DFT results

compound	space group	case	functional	remark	result
rock-salt MgSe	Fm-3m	-4.5% uniaxial strain along [111]	LDA	without LO-TO splitting	highest optical phonon frequency at Γ 210 cm^-1
LaSbO$_4$ (lanthanum orthoantimonate)	#65	-	PBEsol	-	K$_0$ 149 GPa
1T-hafnium disulfide	-	-	LDA	-	average volume per atom 21 Å^3/atom
Ta$_4$CoSi	#97	-	HSE06	-	average volume per atom 16 Å^3/atom
ordered GeS$_{1.5}$Se$_{0.5}$	#164	-	rVV10	-	G$_{Hill}$ 21.26 GPa; polycrystalline Young's modulus (Hill) 54.16 GPa; elastic stiffness constant C$_{11}$ 128.1 GPa; elastic stiffness constant C$_{12}$ 39.54 GPa; elastic stiffness constant C$_{13}$ 17.06 GPa
ScNi4Au	F-43m	-	rev-vdW-DF2	-	average volume per atom 13 Å^3/atom
Zr$_3$IrRhNiAl$_3$	#174	-	PBEsol	-	theoretical band gap 0.0 eV
CoB	Pnma	-	LDA (VWN)	-	N(E) within ~0.2 eV of E$_F$ 0.208 states/eV per atom